Zr2CN in Pmma by r2SCAN -> phonon-limited resistivity at 300 K 42.7 μΩ cm
CaZn2Ag2 in I4/mmm by PBEsol -> phonon-limited resistivity at 300 K 9.4 μΩ cm